DFT results

Within r2SCAN meta-GGA, tetragonal Be2 Gd2 Ge1 O7 [P4̄2₁m, #113] (T = 600 K) is found to have a lattice thermal conductivity of 3.2 W/(m·K), a lattice thermal conductivity without isotope scattering of 3.2 W/(m·K), a lattice thermal conductivity of a polycrystal with 100 nm grains of 2.4 W/(m·K), a thermal diffusivity of the lattice of 0.97 mm²/s, a volumetric heat capacity at constant volume of 3.30 MJ/(m³ K) and a mode-heat-capacity-weighted average anharmonic linewidth as a percentage of frequency of 4.1.

orthorhombic Mg5 S1 Se4 [Immm, #71] (T = 300 K) was studied in r2SCAN meta-GGA, where its lattice thermal conductivity equals 5.7 W/(m·K), its lattice thermal conductivity without isotope scattering equals 5.8 W/(m·K), its lattice thermal conductivity of a polycrystal with 100 nm grains equals 2.9 W/(m·K), its thermal diffusivity of the lattice equals 2.9 mm²/s, its volumetric heat capacity at constant volume equals 1.95 MJ/(m³ K) and its mode-heat-capacity-weighted average anharmonic linewidth as a percentage of frequency equals 3.3.

triclinic In1 Se3 [P1, #1] (T = 600 K) was studied in r²SCAN+rVV10, where its lattice thermal conductivity equals 0.57 W/(m·K), its lattice thermal conductivity without isotope scattering equals 0.58 W/(m·K), its lattice thermal conductivity of a polycrystal with 100 nm grains equals 0.52 W/(m·K), its thermal diffusivity of the lattice equals 0.40 mm²/s, its volumetric heat capacity at constant volume equals 1.42 MJ/(m³ K) and its mode-heat-capacity-weighted average anharmonic linewidth as a percentage of frequency equals 5.5.

trigonal Eu1 Ir2 P2 [P3₂21, #154] (T = 300 K) was studied in r2SCAN meta-GGA, where its lattice thermal conductivity equals 5.5 W/(m·K), its lattice thermal conductivity without isotope scattering equals 5.6 W/(m·K), its lattice thermal conductivity of a polycrystal with 100 nm grains equals 3.3 W/(m·K), its thermal diffusivity of the lattice equals 2.7 mm²/s, its volumetric heat capacity at constant volume equals 2.03 MJ/(m³ K) and its mode-heat-capacity-weighted average anharmonic linewidth as a percentage of frequency equals 0.59.